LiBa5Nb4O15 (space group No. 166) by DFT-LDA → density of states within about 0.4 eV of the Fermi level 0.147 states/eV per atom
Ba2Mg2Ga (space group No. 15), neutral Ga self-interstitial, 40-atom simulation cell by DFT (PBEsol) (remark: doubtful: it relaxed to a cell whose proportions differ from the given one's by over 8%) → density of states within about 0.4 eV of the Fermi level 0.691 states/eV per atom
Pd8Au3 (space group No. 12), Ag dopant on an Au site (next to 12 Pd), on 1 of 9 sublattice sites by DFT (PBEsol) → density of states within about 0.4 eV of the Fermi level 1.405 states/eV per atom
Nb6MoSn (space group No. 200) by BEEF-vdW → density of states within about 0.4 eV of the Fermi level 0.768 states/eV per atom